Calculated properties

* cubic Cd4Se3S [P-43m, #215]: r2SCAN modulus of rigidity 16 GPa, modulus of elasticity in tension 43 GPa
* hexagonal Ag2HfO3 [P63/mcm, #193]: r2SCAN modulus of rigidity 24 GPa, modulus of elasticity in tension 66 GPa